{"formula": "In2GaSb3(100) surface", "sg": "I-4m2, tetragonal", "case": "9.2 Å film", "xc": "MACE-MPA-0 (machine-learned potential)", "surface energy [J/m²]": 0.39}
{"formula": "GeSiO4(001) surface", "sg": "P21, monoclinic", "case": "14.1 Å film", "xc": "PW91", "remark": "doubtful: it includes the strain energy of another functional's geometry", "surface energy [J/m²]": 1.46}
{"formula": "Ag2AlGaAs2I2(100) surface", "sg": "C2, monoclinic", "case": "12.3 Å film", "xc": "PBEsol", "surface energy [J/m²]": 0.43}
{"formula": "LaTi2TaO8(100) surface", "sg": "I-4m2, tetragonal", "case": "7.1 Å film", "xc": "PW91", "remark": "doubtful: it includes the strain energy of another functional's geometry", "surface energy [J/m²]": 0.19}
{"formula": "Ga2NAs", "sg": "P3m1", "case": "(11-20) surface, 3.6 Å film", "xc": "MACE-MPA-0 (machine-learned potential)", "surface energy [J/m²]": 0.19}
{"formula": "MgZn", "sg": "Pmmn", "case": "(100) surface, 4.7 Å film", "xc": "PET-OMat-S (machine-learned potential)", "surface energy [J/m²]": 0.71}
{"formula": "full-Heusler Co2FeAl(110) surface", "case": "8.0 Å film", "xc": "SevenNet-0 (machine-learned potential)", "surface energy [J/m²]": 2.26}
{"formula": "CdZnSSe(11-20) surface", "sg": "P3m1, trigonal", "case": "4.1 Å film", "xc": "r²SCAN", "remark": "doubtful: it includes the strain energy of another functional's geometry", "surface energy [J/m²]": 0.25}
{"formula": "InGaAl2P4(010) surface", "sg": "Cm, monoclinic", "case": "3.9 Å film", "xc": "PBE", "remark": "doubtful: it includes the strain energy of another functional's geometry", "surface energy [J/m²]": 0.60}
{"formula": "titanium monosilicide(010) surface", "sg": "Cmmm, orthorhombic", "case": "10.3 Å film", "xc": "PBE", "remark": "doubtful: it includes the strain energy of another functional's geometry", "surface energy [J/m²]": 1.12}
{"formula": "SrCu2Sb2", "sg": "P4/nmm", "case": "(110) surface, 6.8 Å film", "xc": "r2SCAN+SOC", "remark": "doubtful: it includes the strain energy of another functional's geometry", "surface energy [J/m²]": 0.64}
{"formula": "Fe3CoPtNi(11-20) surface", "sg": "P3m1, trigonal", "case": "7.9 Å film", "xc": "PET-OMat-S (machine-learned potential)", "surface energy [J/m²]": 2.01}